{"formula": "HfNb2Rh6Zn3", "sg": "Immm", "xc": "WC", "remark": "doubtful: it includes the strain energy of another functional's geometry", "energy of mixing from HfRh2Zn and NbRh2Zn in the Fm-3m structure [meV/atom]": -3.896}